* low-density non-crystalline InGaZnO₄ (mass density 5.53 g/cm³), O vacancy holding one H (charge 0; as H on metal; the missing O was bonded to 4 In; nearest metals In at 2.2 Å, In at 2.3 Å, In at 2.6 Å, In at 2.7 Å and Ga at 3.6 Å): r2SCAN (remark: not checked against measurements; a learned potential made the glass; this form is never the stable one in HSE06) standard deviation σ of the entire In, Ga and H hyperfine pattern in ESR 655.3 mT, standard deviation of the full EPR spectrum due to In, Ga and H hyperfine splittings excluding the largest-contributing nucleus 32.9 mT, normalized participation ratio of the spin density (~170-atom cell) 0.026
* amorphous phase of In-Ga-Zn-O with 2:1:3 cation stoichiometry, O vacancy holding one H (charge 0; as H on metal; the missing O was bonded to 1 In and 2 Zn; nearest metals Zn at 1.9 Å, In at 2.2 Å, Zn at 2.2 Å, In at 2.8 Å and Zn at 3.1 Å): r2SCAN (remark: not checked against measurements; a learned potential made the glass; it may ionize in a larger cell; this form is never the stable one in HSE06) standard deviation σ of the entire In, Ga and H hyperfine pattern in ESR 18.9 mT, standard deviation of the full EPR spectrum due to In, Ga and H hyperfine splittings excluding the largest-contributing nucleus 15.9 mT, normalized participation ratio of the spin density (~160-atom cell) 0.038